Simulation summary

Q: What does HLE16 give for lanthanum-site potassium (K_La) in FeLa2LiO6 (R-3) (1 in 8) (remark: not the ground state)?
A: The net spin moment of the cell is 14 μB and the largest spin moment on one atom is 2.748 μB.

Q: What does HSE06 give for a neutral Tl vacancy (site 1 of 2) in Tl6SI4 (P4/mnc) (44-atom cell) (remark: doubtful)?
A: The net spin moment of the cell is 1 μB.

Q: What does r2SCAN+D3(BJ)-ATM give for La substituting for Ta in Ba2BiTaO6 (R-3) (1 in 4) (remark: doubtful)?
A: The net spin moment of the cell is 2 μB.

Q: What does r2SCAN give for gallium-site niobium (Nb_Ga) in B1 gallium(III) nitride (1 in 27) (remark: doubtful: the moment doesn't fit the electron count, so bands are partly filled on this k-mesh)?
A: The net spin moment of the cell is 0.667 μB and the largest spin moment on one atom is 0.500 μB.

Task: estimate the BEEF-vdW result for Co substituting for Al in AlN (F-43m) (3.7% Co).
Answer: net spin moment of the cell 4.001 μB and largest spin moment on one atom 2.643 μB

Q: What does r2SCAN+rVV10 give for yttrium-site titanium (Ti_Y) in YBa3Sb3 (C2/c) (1 in 4)?
A: The net spin moment of the cell is 1 μB and the largest spin moment on one atom is 1.041 μB.

Q: What does LDA give for neutral hydrogen at an interstitial site (H_i) in KIBr6 (P-1) (24-atom cell)?
A: The net spin moment of the cell is 1 μB and the largest spin moment on one atom is 0.470 μB.

Task: estimate the LAK result for bismuth-site lead (Pb_Bi) (site 1 of 2) in BiMgO3 (R3) (25% Pb).
Answer: net spin moment of the cell 1 μB and largest spin moment on one atom 0.186 μB

Task: estimate the r2SCAN result for oxygen-site fluorine (F_O) (site 1 of 3) in Cr2ScRbO8 (C2/m) (1 in 24).
Answer: net spin moment of the cell 1 μB and largest spin moment on one atom 0.784 μB

Task: estimate the r2SCAN+D3(BJ) result for arsenic-site silicon (Si_As) (site 2 of 2) in a sheet of As2O3 (diarsenic trioxide) (1 in 8).
Answer: net spin moment of the cell 1 μB and largest spin moment on one atom 0.137 μB

Q: What does r2SCAN+D3(BJ) give for oxygen-site phosphorus (P_O) in MoOCl4 (molybdenum(VI) tetrachloride oxide) (I4) (1 in 4)?
A: The net spin moment of the cell is 1 μB and the largest spin moment on one atom is 0.285 μB.

Q: What does LDA give for sulfur-site phosphorus (P_S) in AgHS (Aem2) (1 in 8) (remark: doubtful)?
A: The net spin moment of the cell is 0.294 μB and the largest spin moment on one atom is 0.071 μB.

Task: estimate the GAM result for silver-site lead (Pb_Ag) in AgCaSeCl (R-3m) (1 in 8).
Answer: net spin moment of the cell 0.927 μB and largest spin moment on one atom 0.086 μB

Q: What does AM05 give for C substituting for N (next to 4 Sc) in ScAlN2 (R3m) (1 in 16)?
A: The net spin moment of the cell is 0.998 μB and the largest spin moment on one atom is 0.320 μB.

Q: What does r2SCAN+rVV10 give for arsenic-site tellurium (Te_As) in a sheet of AsP3 (1 in 12)?
A: The net spin moment of the cell is 1 μB and the largest spin moment on one atom is 0.331 μB.

Q: What does r2SCAN+D3(BJ)-ATM give for a neutral molybdenum self-interstitial (Mo_i) in MoK2O3S (C2/m) (28-atom cell)?
A: The net spin moment of the cell is 2 μB and the largest spin moment on one atom is 1.212 μB.

Task: estimate the PBEsol result for barium-site strontium (Sr_Ba) in double perovskite ReZnBa2O6 (1 in 8) (remark: doubtful: the moment doesn't fit the electron count, so bands are partly filled on this k-mesh).
Answer: net spin moment of the cell 3.845 μB and largest spin moment on one atom 0.475 μB

Task: estimate the r2SCAN result for silver-site manganese (Mn_Ag) in AgBaTeF (P4/nmm) (1 in 8).
Answer: net spin moment of the cell 4.074 μB and largest spin moment on one atom 4.042 μB

Task: estimate the PBEsol result for neutral hydrogen at an interstitial site (H_i) in Al4N3P (Cmc21) (48-atom cell).
Answer: net spin moment of the cell 1 μB and largest spin moment on one atom 0.164 μB

Task: estimate the PBEsol result for As substituting for Al in τ-MnAl (P4/mmm) (1 in 16) (remark: doubtful).
Answer: net spin moment of the cell 35.53 μB

Task: estimate the SCAN result for selenium-site niobium (Nb_Se) in Li4SeO5 (C2/c) (1 in 4).
Answer: net spin moment of the cell 1 μB and largest spin moment on one atom 0.124 μB

Task: estimate the r2SCAN result for a neutral chlorine-site vacancy (V_Cl) (site 1 of 2) in TlK2SbCl6 (R3) (30-atom cell).
Answer: net spin moment of the cell 1 μB and largest spin moment on one atom 0.390 μB

Task: estimate the r2SCAN+D3(BJ) result for tellurium-site bismuth (Bi_Te) in GaInSTe (P-6m2) (1 in 8) (remark: doubtful: the moment doesn't fit the electron count, so bands are partly filled on this k-mesh).
Answer: net spin moment of the cell 0.652 μB and largest spin moment on one atom 0.219 μB

Task: estimate the r2SCAN result for cadmium-site copper (Cu_Cd) in CdAg2SiSSe3 (Cm) (1 in 4) (remark: doubtful: the moment doesn't fit the electron count, so bands are partly filled on this k-mesh).
Answer: net spin moment of the cell 0.687 μB and largest spin moment on one atom 0.208 μB

Task: estimate the PBEsol result for a neutral hafnium-site vacancy (V_Hf) in HfZrO4 (HZO) (I41md) (24-atom cell).
Answer: net spin moment of the cell 4 μB and largest spin moment on one atom 0.660 μB

Task: estimate the rVV10 result for lead-site sodium (Na_Pb) in beta-lead monoxide (1 in 16) (remark: doubtful: the moment doesn't fit the electron count, so bands are partly filled on this k-mesh).
Answer: net spin moment of the cell 0.690 μB and largest spin moment on one atom 0.085 μB

Q: What does r2SCAN give for cadmium-site tantalum (Ta_Cd) in wurtzite cadmium telluride (1 in 18) (remark: doubtful: the moment doesn't fit the electron count, so bands are partly filled on this k-mesh)?
A: The net spin moment of the cell is 2.75 μB and the largest spin moment on one atom is 1.610 μB.

Task: estimate the vdW-DF-cx result for S substituting for Br (site 1 of 3) in CsInBr3 (P-1) (1 in 18).
Answer: net spin moment of the cell 1 μB and largest spin moment on one atom 0.444 μB

Task: estimate the r2SCAN result for a neutral magnesium-site vacancy (V_Mg) in BiMg2Na3O6 (C2/m) (36-atom cell).
Answer: net spin moment of the cell 2 μB and largest spin moment on one atom 0.299 μB

Task: estimate the mTASK result for oxygen-site arsenic (As_O) (site 2 of 2) in PdSO4 (palladium(II) sulfate) (C2/c) (1 in 32).
Answer: net spin moment of the cell 1.002 μB and largest spin moment on one atom 0.427 μB

Task: estimate the rVV10 result for manganese-site indium (In_Mn) (next to 3 Br and 3 Cl) in Mn2Cl2BrI (Cm) (1 in 8) (remark: doubtful: the moment doesn't fit the electron count, so bands are partly filled on this k-mesh).
Answer: net spin moment of the cell 4.667 μB and largest spin moment on one atom 4.440 μB

Q: What does DSH give for tantalum-site hafnium (Hf_Ta) in TaTlF6 (Fm-3m) (1 in 4) (remark: doubtful)?
A: The net spin moment of the cell is 1 μB and the largest spin moment on one atom is 0.483 μB.